an added hydrogen atom in amorphous Ru37Ta37N26 (mean over cells, without zero-point energy) was studied in r²SCAN (remark: not checked against measurements; for H in metallic glasses such barriers are mostly above the measured ones; a learned potential made the glass), where its permeation activation energy (per atom, referenced to gas-phase H2) equals 0.47 eV and its diffusivity activation energy (E_a) equals 0.79 eV.
Within r²SCAN, an added nitrogen atom in amorphous Al60Ti40 (in one cell, at the highest saddle of the easiest endless path, with nearby atoms Al 1.83, Ti 1.94, Ti 2.01, Ti 2.14, Ti 2.17 Å away, without zero-point energy) (remark: not checked against measurements; for H in metallic glasses such barriers are mostly above the measured ones; a learned potential made the glass) is found to have a permeation activation energy (per atom, referenced to gas-phase N2) of -1.05 eV and a diffusivity activation energy (E_a) of 1.82 eV.
Within PBEsol on rescaled r²SCAN geometries, an extra O atom in amorphous Cu50Ta50 (in one cell, at the highest saddle of the easiest endless path, with nearby atoms Ta 2.00, Ta 2.01, Ta 2.04, Ta 2.13 Å away, without zero-point energy) (remark: not checked against measurements; for H in metallic glasses such barriers are mostly above the measured ones; a learned potential made the glass) is found to have an E_a,perm (per atom, vs. triplet O2 gas) of -2.57 eV and a diffusivity activation energy (E_a) of 1.37 eV.
Within r²SCAN, an extra B atom in amorphous Ti42Si8N50 (mean over cells, without zero-point energy) (remark: not checked against measurements; a cell of the glass isn't fully settled; the settled glass's own saddles weren't calculated, which makes the barrier unsure; an unconverged hop may be higher; for H in metallic glasses such barriers are mostly above the measured ones; a learned potential made the glass) is found to have an activation energy of permeation per B atom, w.r.t. α-rhombohedral B of 2.22 eV.
Within PBEsol on rescaled r²SCAN geometries, an extra C atom in amorphous Ta4N (in one cell, at the highest saddle of the easiest endless path, with nearby atoms Ta 2.01, Ta 2.02, Ta 2.11, Ta 2.20 Å away, without zero-point energy) (remark: not checked against measurements; a cell of the glass isn't fully settled; the settled glass's own saddles weren't calculated, which makes the barrier unsure; for H in metallic glasses such barriers are mostly above the measured ones; a learned potential made the glass) is found to have an activation energy for carbon permeation per atom, relative to diamond of 0.88 eV.
Within PBEsol on rescaled r²SCAN geometries, an added oxygen atom in amorphous ZrB2 (in one cell, at the highest saddle of the easiest endless path, with nearby atoms B 1.42, Zr 2.08, Zr 2.09, Zr 2.65 Å away, without zero-point energy) (remark: not checked against measurements; a cell of the glass isn't fully settled; the settled glass's own saddles weren't calculated, which makes the barrier unsure; for H in metallic glasses such barriers are mostly above the measured ones; a learned potential made the glass) is found to have an E_a,perm (per atom, vs. triplet O2 gas) of -1.10 eV and a diffusivity activation energy (E_a) of 2.74 eV.
an added hydrogen atom in amorphous TaC (in one cell, at the highest saddle of the easiest endless path, with nearby atoms C 1.76, Ta 1.83, Ta 1.92 Å away, without zero-point energy) was studied in r²SCAN (remark: not checked against measurements; for H in metallic glasses such barriers are mostly above the measured ones; a learned potential made the glass), where its permeation activation energy (per atom, referenced to gas-phase H2) equals 1.07 eV and its diffusivity activation energy (E_a) equals 1.46 eV.
an extra N atom in amorphous Ru72B28 (in one cell, at the highest saddle of the easiest endless path, with nearby atoms B 1.57, Ru 2.01, Ru 2.01, Ru 2.02, Ru 2.04, Ru 2.49 Å away, without zero-point energy) was studied in RPBE on rescaled r²SCAN geometries (remark: not checked against measurements; an unconverged hop may be higher; for H in metallic glasses such barriers are mostly above the measured ones; a learned potential made the glass), where its permeation activation energy (per atom, referenced to gas-phase N2) equals 2.13 eV.